{"formula": "B solute at the Σ19(116)[11̄0] symmetric tilt GB in bcc W", "case": "interstitial solute, N/A = 3.23 nm⁻²", "xc": "LAK + Landauer transport", "remark": "the same calculation in r2SCAN missed its lab check on pure metals' clean boundaries; the functionals differ widely on the added resistance; may not be converged", "solute contribution to the specific grain boundary resistance [fΩ m²]": -0.26, "AR [fΩ m²]": 1.31, "mean probability of electron backscattering at the interface [%]": 50.3, "conductance per area from the Landauer formula [×10¹⁵ S/m²]": 0.3843}
{"formula": "Si at the Σ9 (114)[11̄0] symmetric tilt grain boundary in fcc Ir", "case": "sitting substitutionally on Ir positions, solute excess counted as 3.19 solute atoms per nm²", "xc": "PBEsol + SOC + Landauer transport", "remark": "the same calculation in r2SCAN missed its lab check on pure metals' clean boundaries; a lower structure may exist; may not be converged", "solute contribution to the specific grain boundary resistance [fΩ m²]": 0.075, "AR [fΩ m²]": 0.659, "mean probability of electron backscattering at the interface [%]": 56.2, "conductance per area from the Landauer formula [×10¹⁵ S/m²]": 0.8533}
{"formula": "manganese at the Σ11 [11̄0](113) symmetrical tilt grain boundary in body-centered cubic molybdenum", "case": "sitting substitutionally on Mo positions, solute excess counted as 3.04 solute atoms per nm²", "xc": "PBEsol + Landauer transport", "remark": "the same calculation in r2SCAN missed its lab check on pure metals' clean boundaries; the functionals differ widely on the added resistance; what a magnetic solute adds depends strongly on the functional; the functionals differ on the solute's moment; may not be converged; its magnetic state is unsure", "solute contribution to the specific grain boundary resistance [fΩ m²]": 0.052, "AR [fΩ m²]": 0.869, "mean probability of electron backscattering at the interface [%]": 52.2, "conductance per area from the Landauer formula [×10¹⁵ S/m²]": 0.6011}
{"formula": "zinc-containing Σ = 7 (321)[1̄11] symmetrical tilt boundary in face-centred cubic Rh", "case": "sitting substitutionally on Rh positions, solute excess counted as 1.23 solute atoms per nm²", "xc": "LAK + Landauer transport", "remark": "the same calculation in r2SCAN missed its lab check on pure metals' clean boundaries; may not be converged", "solute contribution to the specific grain boundary resistance [fΩ m²]": -0.010, "AR [fΩ m²]": 0.484, "mean probability of electron backscattering at the interface [%]": 53.0, "conductance per area from the Landauer formula [×10¹⁵ S/m²]": 1.094}
{"formula": "(213̄1) twin boundary in hcp ruthenium containing tin impurities", "case": "sitting substitutionally on Ru positions, solute excess counted as 1.07 solute atoms per nm²", "xc": "LAK + Landauer transport", "remark": "the same calculation in r2SCAN missed its lab check on pure metals' clean boundaries; may not be converged", "solute contribution to the specific grain boundary resistance [fΩ m²]": 0.030, "AR [fΩ m²]": 0.809, "mean probability of electron backscattering at the interface [%]": 55.1, "conductance per area from the Landauer formula [×10¹⁵ S/m²]": 0.6818}